Computed values

compound  symmetry  theory  calculated minimum direct band gap [eV]  experiment
galena (PbS)  Fm-3m, No. 225  GW (G0W0 from PBEsol)  0.766  smallest direct gap 0.41 eV (rocksalt, 300 K)